DFT results

## AsSeCl [P3m1], +3% biaxial strain in the (0001) plane, other dimensions held
PET-MAD-S 1.6+D3(BJ) (machine-learned potential) results
lowest optical phonon at the zone centre (negative if imaginary): 75.61 cm⁻¹

## CaZn3Se3Te [R3m]
vdW-DF3-opt2 results
volume: 27 Å³/atom